Computed values

* a free-standing (-111) film of 5 cation layers cut from monoclinic (P21/c) Hf0.5Zr0.5O2, Hf and Zr in alternate planes, with 4 × (O replaced by NH) on each face per 44 Å² cell: one-shot HSE06 on r2SCAN+rVV10 orbitals and geometries (remark: not checked against measurements; sensitive to the arrangement of H; the k-mesh can miss a band edge) electron affinity E_ea of the termination with the higher vacuum energy, using the bulk conduction band edge 0.70 eV, electron affinity measured from the bulk E_C to the lower of the two surface vacuum levels 0.27 eV
* vacuum-separated HfO2 (010) slab containing 6 cation layers and constructed from the monoclinic structure (space group P21/c), under -3% biaxial strain, clean surfaces: r2SCAN+rVV10 (remark: not checked against measurements; the k-mesh can miss a band edge) electron affinity E_vac − E_C (bulk E_C, avg. of both faces) 3.77 eV
* unsupported 8-cation-layer (110) slab cleaved from ferroelectric o-ZrO2 (Pca21), polarization along c, HCl adsorbed on both sides, 1 per side per 37 Å² surface cell: one-shot HSE06 on r2SCAN+rVV10 orbitals and geometries (remark: not checked against measurements; sensitive to the arrangement of H; the k-mesh can miss a band edge) electron affinity E_vac − E_C (bulk E_C, avg. of both faces) 3.19 eV